Calculations on GeBiO2I (I4mm, No. 107) with HSE06+BSE yield a 589 nm reflectivity of 24.81 % and a n at 589 nm of 2.985.